r2SCAN meta-GGA run on NiPdSe (nickel palladium selenide) [Pnma, #62] finished: colour CIELAB (L*) = 78, colour CIELAB (a*) = 1, colour CIELAB (b*) = 7, colour CIELAB (C*) = 7
r2SCAN meta-GGA run on Ti2Ta2NbC5 (titanium tantalum niobium carbide) [R3m, #160] finished: colour CIELAB (L*) = 66, colour CIELAB (a*) = 4, colour CIELAB (b*) = -3, colour CIELAB (C*) = 5